Calculated properties

| Compound | Space group | Functional | Remark | Result |
|---|---|---|---|---|
| manganese copper boride MnCuB₈ | C2/m | DFT (PBE) | doubtful: it includes the strain energy of another functional's geometry | ΔEf 0.17 eV atom⁻¹ |
| MgSnN2 | P3m1 | MACE-MPA-0 (machine-learned potential) | without LO-TO splitting | top zone-centre optical mode 631 cm-1 |